DFT-r2SCAN gives orthorhombic ZrCuAg2 (Pmm2) a bulk elastic modulus of 112 GPa.

DFT-r2SCAN predicts that cubic tricopper arsenide (Pm-3m) has a DOS(EF) of 0.28 per eV per atom.

r²SCAN+U predicts that orthorhombic vanadium dioxide (Pnma) has a conduction-band effective mass along b of 2.4 m_e, a me* along c of 5.2 m_e and an effective mass of electrons along the crystallographic a axis of 10 m_e.

DFT-r2SCAN gives hexagonal MgHf4InN2 (P-6m2) a mean interband ε″ (800–2500 nm) of 34.

r²SCAN shifted to the HSE06 gap predicts that orthorhombic HoSeF (Pnma) (remark: 4f levels left out) has a lowest photon energy with direct absorption coefficient α_dir ≥ 1 μm⁻¹ of 3.34 eV, a calculated absorption onset relative to the band gap of 0.45 eV, a lowest photon energy with direct absorption coefficient α_dir ≥ 10 μm⁻¹ of 3.88 eV, an α_dir(589 nm) of 0.00 per μm and an ideal PCE at 0.5 μm absorber thickness (direct transitions only) of 2.1 %.

DFT-r2SCAN predicts that tetragonal BaRhPdSn2 (P4/nmm) has a volume per atom of 23.9 A^3/atom.

DFT-r2SCAN gives monoclinic GaCr5S8 (Cm) an enthalpy of formation of -0.94 eV/atom.

DFT-r2SCAN predicts that monoclinic Ge2SbO6 (C2/c) has a mean Bader effective charge QB of Ge of 2.51 e, a mean Bader effective charge QB of Sb of 2.56 e and a mean Bader effective charge QB of O of -1.26 e.

DFT-r2SCAN gives tetragonal VNi9Sb2 (P4/mmm) a worst-axis ρ0λ of 51.5 ×10⁻¹⁶ Ω m².

DFT-r2SCAN gives SrRu2Ga3 (Cmcm) a DOS(EF) of 0.52 per eV per atom.

DFT-r2SCAN gives monoclinic Ba8Pd2In3 (C2/m) a magnetic moment of 0.06 μB per atom.

r²SCAN+U predicts that monoclinic Na2AgUCl8 (P2/m) has a calculated bandgap energy of 0.68 eV.

DFT-HSE06 gives tetragonal HgCd2F6 (P4_2/mnm) a calculated bandgap energy of 3.77 eV.

DFT-HSE06 gives triclinic C6H6AgN3O5 (P-1) a calculated bandgap energy of 3.14 eV.

DFT-r2SCAN predicts that Pd2ZnIn4 (R-3m) has a number of electrons in occupied 4d states per Pd atom of 9.3, a mean energy of the filled palladium 4d states measured from the Fermi level of -3.41 eV, a number of electrons in occupied 3d states per Zn atom of 10, a mean energy of the filled zinc 3d states measured from the Fermi level of -7.49 eV, a number of electrons in occupied 5s states per In atom of 1.2 and a mean energy of the filled indium 5s states measured from the Fermi level of -5.37 eV.

r²SCAN shifted to the HSE06 gap gives monoclinic copper selenate (C2/c) a long-wavelength limit of the optical refractive index n∞ of 1.75, a clamped-ion dielectric permittivity ε(∞) of 3.05, a real part of the complex refractive index at 589 nm of 1.78, a double refraction at long wavelengths of 0.124, a 589 nm birefringence of 0.133 and an Abbe's number of 36.

DFT-HSE06 predicts that orthorhombic sodium manganese dioxide has a calculated minimum direct band gap of 3.50 eV.

DFT-r2SCAN predicts that tetragonal PuHO (P4/nmm) has an enthalpy of formation of -2.19 eV/atom.

r²SCAN+U predicts that orthorhombic iron(III) tantalate (Pbcn) has a calculated bandgap energy of 2.50 eV.

GW (G0W0@r²SCAN) predicts that Na3AuS2 (R-3c) has a calculated bandgap energy of 4.31 eV.

DFT-r2SCAN gives tetragonal SrPdPtIn2 (P4/nmm) an unscreened plasma energy of the conduction electrons of 4.77 eV, a lowest principal unscreened plasma frequency of 3.57 eV, a lowest plasmon energy of 10.56 eV, a quasi-static Q_LSPR (−ε1/ε2) at 633 nm of 0.83, a solar absorptivity of the opaque material of 32 % and a luminous transmittance T_lum for a 10 nm thin film of 39 %.

DFT-r2SCAN predicts that Sc3V2Si3 (P63/mcm) has a shortest V–V bond length of 2.61 angstrom, a shortest V–Si distance of 2.68 angstrom and a shortest Sc–Si distance of 2.69 angstrom.

DFT-r2SCAN gives LaNbRuGe2 (I-4m2) a plasma frequency of 2.88 eV, a Fermi velocity vF (rms) of 3.04 ×10⁵ m/s, a product of resistivity and mean free path of 19.6 ×10⁻¹⁶ Ω m², a smallest intraband plasma frequency of 2.75 eV, a maximum plasma frequency of 2.95 eV and a product of bulk resistivity and mean free path (ρ0λ) along the optimal axis of 19.0 ×10⁻¹⁶ Ω m².

DFT-r2SCAN gives beta-IrSn4 an elastic stiffness C11 of 145 GPa, an elastic stiffness C12 of 49.0 GPa, an elastic stiffness C13 of 59.1 GPa, an elastic stiffness C33 of 122 GPa, an elastic stiffness C44 of 46.9 GPa and an elastic stiffness C66 of 50.6 GPa.